r2SCAN+SOC predicts that an InPtZr(110) slab (space group F-43m) (thickness t = 9.0 Å) has an E_vac − E_F of 3.96 eV.
PBEsol predicts that an Au₅Pd₄(100) slab (space group I4/mmm) (thickness t = 8.5 Å) has an E_vac − E_F of 5.06 eV.
HSEsol gives a Mn₄V₅Ti(110) slab (space group P4/mmm) (thickness t = 8.1 Å) an E_vac − E_F of 4.81 eV.
PBEsol gives the (001) surface of Mg4Co (space group C2/c) (7.8 Å film) an E_vac − E_F of 3.41 eV.
r2SCAN predicts that a film with its surfaces parallel to the (110) planes of Zn₂Ni₃La (thickness t ≈ 12 Å (ordered-cell indices), Co substitution at the outermost Ni sites) (remark: doubtful) has an E_vac − E_F of 3.54 eV.
r2SCAN predicts that the (11-20) surface of beta-Nb2C (space group P-31m) (5.4 Å film) has an E_vac − E_F of 3.33 eV.
vdW-DF-C09 predicts that an Al₅CuCo(11-20) slab (space group R3m) (thickness t = 7.0 Å) has an E_vac − E_F of 4.01 eV.
r2SCAN gives a film with its surfaces parallel to the (100) planes of PdSc₂Si₂ (thickness t ≈ 13 Å (ordered-cell indices), Mg substitution at the outermost Sc sites) an E_vac − E_F of 4.14 eV.